With r2SCAN+rVV10 with HSE06 band edges, we obtain for P on Se's site in CsAsSe2 [Pbca] (site 8c at 0.02 0.63 0.72, in the growth that favours it most) (remark: further charges may be stable) a formation energy with Fermi level in mid gap of 1.40 eV.
Calculations on a randomly mixed alloy of Y0.667In5.333WO12 [No. 148] with r²SCAN yield a volume of 12.5 Å³ per atom.
With HSE06, we obtain for B on Ga's site next to a vacancy of Ga in zinc-blende GaAs [F-43m] (remark: B_Ga–v_Ga can rearrange into a lower defect) a net spin moment (charge -1) of 2 μB, a net spin moment (charge -2) of 1 μB and a net spin moment (charge -3) of 0 μB.
Calculations on O vacancy in Ba(NO3)Cl [Pnma] (site 8d at 0.07 0.55 0.35) with DD-RSH-CAM (remark: further charges may be stable) yield a transition level above valence band (+2/+1) of 1.34 eV, a transition level below conduction band (+2/+1) of 5.73 eV, a transition level above valence band (+1/0) of 2.21 eV and a transition level below conduction band (+1/0) of 4.86 eV.
Calculations on interstitial Ti in HfTiO4 [P-1] with r2SCAN with HSE06 band edges (remark: further charges may be stable) yield an emission width at 300 K (hole capture at charge +3) of 0.64 eV.
Calculations on Ca4Se3 [No. 166] with r2SCAN+rVV10 yield a nearest neighbours (Ca–Se) of 2.94 Å.
With r²SCAN, we obtain for the 4H-AlN(10-10) surface (AlN-terminated, with Al2N2 beneath, from the bulk band edges) an electron affinity of 1.55 eV. In the lab, AlN (phase not stated) shows an electron affinity of 1.9 eV (clean surface, approximate).
With r²SCAN, we obtain for the CuK2F4(001) surface [No. 64] (F-terminated, with K2CuF2 beneath, from the bulk band edges) an ionization potential of 5.68 eV.
With r²SCAN, we obtain for the (01-11) surface of A-type Y2O3 [P-3m1] (ending in O over Y) an empty surface states below conduction bottom of 0.33 eV and a tensile surface stress averaged over directions of 2.4 N/m.
Calculations on a substitutional Ga atom complexed with a substitutional Al atom in diamond-cubic Ge [No. 227] with r²SCAN yield a binding energy (positive if they attract) (Al_Ge(-1) + Ga_Ge(-1) → Al_Ge–Ga_Ge(-2)) of -0.61 eV.
With r²SCAN, we obtain for a neutral Al monovacancy in Al2Pt5Y [No. 139] (Al-rich) a unrelaxed formation energy of 2.60 eV and a change of net moment of 0.0 μB.
With HSE06, we obtain for N incorporated on the O sublattice in Ti2La2SiO9 [No. 12] (site 4i at 0.47 0 0.81) a transition level above valence band (+3/+2) of 1.51 eV and a transition level below conduction band (+3/+2) of 2.74 eV.
Calculations on the HfMgO3(11-20) surface [No. 161] (O-terminated, with 2 O beneath) with r²SCAN yield an outer atoms move out from slab middle (O) of -0.09 Å.
With HSE06, we obtain for the (0001) surface of Ba3Rh(CN)3 [P63/m] (ending in Ba3Rh(CN)3 over Ba3Rh(CN)3, from the bulk band edges) an ionization potential of 2.47 eV.
Calculations on an interstitial H atom in GaAuS2 [No. 9] with r2SCAN with HSE06 band edges (remark: further charges may be stable) yield a zero phonon line (hole capture at charge -1) of 1.30 eV, a relaxation energy (hole capture at charge -1) of 0.83 eV, a mean phonon energy (hole capture at charge -1) of 77 meV and a classical barrier to nonradiative capture (hole capture at charge -1) of 0.07 eV.
Calculations on U2Fe3IrP4 [P-4m2] with r²SCAN yield a calculated band gap of 0.00 eV.